a-InGaO (In:Ga = 1:5), Ga atom (bonded to 5 O; 3.45 Å from the defect) at an O vacancy holding one H (charge +1; as H on metal; the missing O was bonded to 1 In and 2 Ga; nearest metals Ga at 2.0 Å, In at 2.1 Å, Ga at 3.0 Å, Ga at 3.1 Å and Ga at 3.6 Å) / HSE06 on r²SCAN geometries (remark: such values missed their lab check; a learned potential made the glass) / NQCC C_Q for Ga-71 12.8 MHz